First-principles data

Formula & Space group & Functional & Remark & Mixing energy relative to Pb$_{2}$HfTiO$_{6}$ and Sr$_{2}$HfTiO$_{6}$ in the P4mm structure [meV per atom] \\
\hline
Hf1 O6 Pb1 Sr1 Ti1 & Pmm2, no. 25 & r2SCAN & doubtful: it includes the strain energy of another functional's geometry & 3.242 \\